Calculated properties

With rev-vdW-DF2, we obtain for InGa2BN4 in P3m1 (under 8 GPa) a hole effective mass (harmonic mean over directions) of 0.536 m_e.
Calculations on LaPd2Ga3 in P6/mmm ((10-10) plane strained biaxially by +2.4%, remaining dimensions unchanged) with PBE yield an average DOS within approximately ±0.2 eV of the Fermi level of 0.420 states/eV per atom, an E(ε) − E(0) of 15.32 meV/atom and a direction-averaged in-plane stress σip (positive for tension) of 5.016 GPa.